Computed values

Task: estimate the r2SCAN+rVV10 result for Bi1 I1 Te1 in C2/m.
Answer: net spin moment 0.00 μB/atom

Q: What does HSE06+D3 give for F6 Tc1 V1 in R-3?
A: The net spin moment is 0.00 μB/atom.

Task: estimate the r2SCAN result for Th2Ti2Sn2O3 in I4/mmm.
Answer: net spin moment 0.00 μB/atom

Q: What does r2SCAN+rVV10 give for Ni1 P2 Rb2 in Cmcm?
A: The net spin moment is 0.00 μB/atom.

Task: estimate the r2SCAN result for Ruddlesden-Popper K3Cu2F7.
Answer: net spin moment 0.00 μB/atom

Task: estimate the r2SCAN+rVV10 result for Ag1 Sc1 Se2 in R-3m.
Answer: net spin moment 0.00 μB/atom

Q: What does PBE give for B5 Nb4 Ni1 in Cmcm?
A: The net spin moment is 0.00 μB/atom.

Task: estimate the r2SCAN result for Co3 O8 Sr3 in P-3.
Answer: net spin moment 0.50 μB/atom

Q: What does r2SCAN+U+rVV10 give for Cl6 K3 Li1 Ni1 in R-3m?
A: The net spin moment is 0.00 μB/atom.

Q: What does r2SCAN give for S4 Sc2 Th1 in C2/m?
A: The net spin moment is 0.00 μB/atom.

Task: estimate the r2SCAN result for Y4NiPt3 in Pm.
Answer: net spin moment 0.00 μB/atom

Task: estimate the r2SCAN+rVV10 result for CaCuAs in P63/mmc.
Answer: net spin moment 0.00 μB/atom

Task: estimate the r2SCAN result for ScReZn in Cmcm.
Answer: net spin moment 0.00 μB/atom

Task: estimate the PBE result for Na1 O6 Ru1 Sr2 in P2_1/c.
Answer: net spin moment 0.10 μB/atom

Task: estimate the r2SCAN+U result for Cr1 Mn1 O4 in I4_1/a.
Answer: net spin moment 0.83 μB/atom
As measured, Mn0.5Cr0.5O2 (alloy, orthorhombically distorted rutile, CaCl2 type, Pnnm) has a saturation moment per atom of 0.107 μB.

Task: estimate the r2SCAN result for Co2 H1 P1 Ta1 in Cmcm.
Answer: net spin moment 0.00 μB/atom

Q: What does r2SCAN+rVV10 give for Cd1 Mg3 Te4 in P-43m?
A: The net spin moment is 0.00 μB/atom.

Task: estimate the r2SCAN result for PaRu2OsB in P4/mmm.
Answer: net spin moment 0.00 μB/atom

Task: estimate the r2SCAN result for Br1 Hf1 N1 in Pmmn.
Answer: net spin moment 0.00 μB/atom

Task: estimate the r2SCAN result for Gd4O2N2Se in R-3m.
Answer: net spin moment 0.00 μB/atom

Q: What does HSE06 give for Ba4Sr2Ta2O11 in Cm?
A: The net spin moment is 0.00 μB/atom.

Task: estimate the r2SCAN result for Br5 Nb1 in C2/m.
Answer: net spin moment 0.00 μB/atom

Q: What does r2SCAN give for Fe2 Mn3 O9 W1 in P6_3cm?
A: The net spin moment is 0.33 μB/atom.

Q: What does r2SCAN give for Al3 Hf1 Nb1 Zr2 in P-6m2?
A: The net spin moment is 0.00 μB/atom.

Q: What does r2SCAN give for Ca1 Re2 Si2 in I4/mmm?
A: The net spin moment is 0.00 μB/atom.

Task: estimate the r2SCAN+rVV10 result for Li1 N2 Nb1 in I4_1/amd.
Answer: net spin moment 0.00 μB/atom

Q: What does r2SCAN+rVV10 give for Ba1 Bi1 Cl6 K1 in P31c?
A: The net spin moment is 0.00 μB/atom.

Task: estimate the r2SCAN result for Ba1 O1 in R3m.
Answer: net spin moment 0.00 μB/atom

Q: What does r2SCAN give for LuFeSi in Pnma?
A: The net spin moment is 0.00 μB/atom.

Task: estimate the r2SCAN+U result for weberite-type Na2NiGaF7.
Answer: net spin moment 0.00 μB/atom

Task: estimate the PBE result for K2 Pt1 Te2 in Immm.
Answer: net spin moment 0.00 μB/atom

Task: estimate the r2SCAN result for Fe1 S6 Ta3 in P6_322 (remark: the magnetic order is undecided).
Answer: net spin moment 0.35 μB/atom